DFT results

[WC] Ru2NiAl2 (I4mm), +2.4% uniaxial strain along [001]: density of states N(E) averaged over approximately EF ± 0.2 eV = 1.137 states/eV per atom
[LDA] bismuth monoiodide (F-43m, No. 216): density of states N(E) averaged over approximately EF ± 0.2 eV = 1.213 states/eV per atom, avg. Fermi velocity vF = 3.899 10⁵ m/s, ΔE (vs. C2/m phase) = 957.8 meV atom⁻¹
[GGA-PBEsol] Pd3Pt (P6_3/mmc, No. 194): density of states N(E) averaged over approximately EF ± 0.2 eV = 2.150 states/eV per atom
[MS-PBEl] ZrNi2Ge (P6_3/mmc, No. 194), +2.4% biaxial strain in the (0001) plane: density of states N(E) averaged over approximately EF ± 0.2 eV = 0.636 states/eV per atom
[HSE] CaFe2C2 (I4/mmm, No. 139): density of states N(E) averaged over approximately EF ± 0.2 eV = 0.246 states/eV per atom
[rMS-RPBEl] Ba2CaMnO6 (Fm-3m, No. 225): density of states N(E) averaged over approximately EF ± 0.2 eV = 0.891 states/eV per atom, spin polarization around the Fermi energy = 96.80 %, maximum local spin moment = 2.028 Bohr magnetons
[r2SCAN+rVV10+SOC] CaIr2Sn7 (I4/mmm): density of states N(E) averaged over approximately EF ± 0.2 eV = 0.352 states/eV per atom
[GGA-PBEsol] Pt5AgP (P4/mmm, No. 123): density of states N(E) averaged over approximately EF ± 0.2 eV = 0.768 states/eV per atom, Hill shear modulus = 64.08 GPa, polycrystalline Young's modulus (Hill) = 176.4 GPa, elastic constant C11 = 302.9 GPa, elastic constant C12 = 234.2 GPa, elastic constant C13 = 185.7 GPa
[r²SCAN] TaSbRh6 (P4/mmm, No. 123), -3.6% uniaxial strain along [110], other dimensions held: density of states N(E) averaged over approximately EF ± 0.2 eV = 0.553 states/eV per atom, σ_uniaxial (tensile > 0) = -19.73 GPa
[rMS-RPBEl] La2IrGe (P2_1/m, No. 11): density of states N(E) averaged over approximately EF ± 0.2 eV = 0.833 states/eV per atom
[r²SCAN] GeSbTe3 (P21/m), +0.75% shear strain between [010] and [100] (remark: doubtful): density of states N(E) averaged over approximately EF ± 0.2 eV = 0.533 states/eV per atom
[LDA] CaMgCo2Si2 (P-3m1, No. 164), at 9 GPa: density of states N(E) averaged over approximately EF ± 0.2 eV = 0.701 states/eV per atom, maximum local spin moment = 0.000 Bohr magnetons
[r²SCAN] V6CrGe (Pm-3, No. 200), -2.4% uniaxial strain along [001]: density of states N(E) averaged over approximately EF ± 0.2 eV = 0.795 states/eV per atom, strain energy per atom = 6.922 meV atom⁻¹, σ_uniaxial (tensile > 0) = -6.853 GPa
[HSE03] YFeC2 (P4/nmm, No. 129), on the lattice of LuFeC2: density of states N(E) averaged over approximately EF ± 0.2 eV = 0.314 states/eV per atom, spin polarization around the Fermi energy = 9.65 %, maximum local spin moment = 2.053 Bohr magnetons
[r²SCAN] Ni3In2Te2 (C2/m, No. 12), +0.5% biaxial strain in the (100) plane: density of states N(E) averaged over approximately EF ± 0.2 eV = 0.459 states/eV per atom, strain energy per atom = 0.317 meV atom⁻¹, mean in-plane stress σ∥ (positive = tensile) = 0.579 GPa
[r²SCAN] Nb3MoRu2 (P4/mmm, No. 123), -2% biaxial strain in the (001) plane: density of states N(E) averaged over approximately EF ± 0.2 eV = 0.721 states/eV per atom, mean in-plane stress σ∥ (positive = tensile) = -8.308 GPa
[GGA-PBEsol] Hf6CrSn2 (P-62m, No. 189), +3.6% biaxial strain in the (10-10) plane, other dimensions held: density of states N(E) averaged over approximately EF ± 0.2 eV = 0.833 states/eV per atom, strain energy per atom = 36.20 meV atom⁻¹, mean in-plane stress σ∥ (positive = tensile) = 7.545 GPa
[LDA] CuNi2AuIn2 (Cmmm, No. 65), on the lattice of PdNi2AuIn2: density of states N(E) averaged over approximately EF ± 0.2 eV = 0.596 states/eV per atom
[HSE] Ba2RuCdO6 (Fm-3m, No. 225), on the lattice of Ba2RuZnO6: density of states N(E) averaged over approximately EF ± 0.2 eV = 0.461 states/eV per atom, spin polarization around the Fermi energy = 100 %, maximum local spin moment = 1.237 Bohr magnetons
[optB86b-vdW] Nb4B2PtSe (P-6m2, No. 187): density of states N(E) averaged over approximately EF ± 0.2 eV = 0.476 states/eV per atom
[PBEsol+SOC] PbTi2HfO6 (Fm-3m), at 8 GPa (remark: doubtful): density of states N(E) averaged over approximately EF ± 0.2 eV = 0.466 states/eV per atom, maximum local spin moment = 0.591 Bohr magnetons
[LDA] NiPd3Te6 (R3m): density of states N(E) averaged over approximately EF ± 0.2 eV = 0.437 states/eV per atom
[r2SCAN+D3(BJ)] In2Ga2SSe5 (P-3m1) (remark: doubtful: the average over energy may be far from the value at the Fermi level itself, and can even change the other way): density of states N(E) averaged over approximately EF ± 0.2 eV = 0.229 states/eV per atom
[r2SCAN+D3(BJ)] cubic copper(II) hexafluorozirconate: density of states N(E) averaged over approximately EF ± 0.2 eV = 0.528 states/eV per atom, spin polarization around the Fermi energy = -100 %, maximum local spin moment = 0.816 Bohr magnetons, ΔE (vs. P-3 phase) = -83.54 meV atom⁻¹
[BEEF-vdW] Ni7Li3 (C2/m, No. 12): density of states N(E) averaged over approximately EF ± 0.2 eV = 0.985 states/eV per atom, spin polarization around the Fermi energy = -58.27 %, maximum local spin moment = 0.536 Bohr magnetons
[GGA-PBEsol] Ta3Ni4 (I4/mmm, No. 139), -0.8% biaxial strain in the (110) plane: density of states N(E) averaged over approximately EF ± 0.2 eV = 0.512 states/eV per atom, strain energy per atom = 2.423 meV atom⁻¹, mean in-plane stress σ∥ (positive = tensile) = -3.678 GPa
[LDA+SOC] Ti4AgAl5 (P4/mmm): density of states N(E) averaged over approximately EF ± 0.2 eV = 0.765 states/eV per atom
[MS-PBEl] A15 V3Au (Pm-3n, No. 223): density of states N(E) averaged over approximately EF ± 0.2 eV = 1.574 states/eV per atom
[vdW-DF3-opt2] Zr6AlSi (P-6m2, No. 187): density of states N(E) averaged over approximately EF ± 0.2 eV = 0.675 states/eV per atom
[r²SCAN] Ti3NiS6 (R-3, No. 148), -0.8% biaxial strain in the (0001) plane: density of states N(E) averaged over approximately EF ± 0.2 eV = 0.341 states/eV per atom, strain energy per atom = 1.543 meV atom⁻¹, mean in-plane stress σ∥ (positive = tensile) = -1.580 GPa
[r²SCAN] LuCuP2 (P4/nmm): density of states N(E) averaged over approximately EF ± 0.2 eV = 0.217 states/eV per atom
[GGA-PBEsol] NdAlH6 (R-3m, No. 166) (remark: not the ground state): density of states N(E) averaged over approximately EF ± 0.2 eV = 0.967 states/eV per atom, spin polarization around the Fermi energy = 100 %, maximum local spin moment = 2.851 Bohr magnetons